First-principles data

TASK gives the (110) surface of CaGaI3 (C2/m, no. 12) (film thickness 6.5 Å) a CBM depth below vacuum of 2.1 eV.
DFT (r2SCAN) gives a manganese substitutional on scandium (MnSc) in Sc2Ru3Ni (R-3m, no. 166) (substitution level 1/8) a DOS within ~0.4 eV of EF of 0.775 states/eV per atom, a spin polarization near the Fermi level of 2.22 %, a net spin magnetic moment per cell of 4.852 μB and a max. atomic spin moment ms of 4.258 μB.
DFT (r2SCAN) gives the (11-20) surface of AlBiS2 (R-3m, no. 166) (film thickness 10.5 Å) a valence band maximum below the vacuum level of 5.1 eV.
r2SCAN+SOC predicts that neutral antisite calcium on the lanthanum sublattice (CaLa) (site 1 of 4) in CaLa9Y2 (P4/mmm, no. 123) (24-site supercell) has a DOS within ~0.4 eV of EF of 1.427 states/eV per atom.
DFT (r2SCAN) predicts that Sn substituting for Al (site 2 of 2) in In3AlN4 (P3m1) (12.5% Sn) has an a-axis length of 3.448 Å, a cell parameter along the c axis of 22.43 Å, a doped-site bond distance d_avg, averaged over the 4 nearest neighbours of 2.131 Å and a volume change per atom of 1.148 %.
DFT (r2SCAN) predicts that the (110) surface of WMo2Cr (P4/mmm, no. 123) (film thickness 4.3 Å) has a specific surface energy of 3.0 J m-2.
DFT (LDA) gives the (010) surface of Cs2BaCd2O4 (C2/m) (7.9 Å film) a CBM depth below vacuum of 1.9 eV.
DFT-PBEsol gives the (100) surface of SrGaBi (Pnma, no. 62) (film thickness 12.5 Å) a CBM depth below vacuum of 3.9 eV.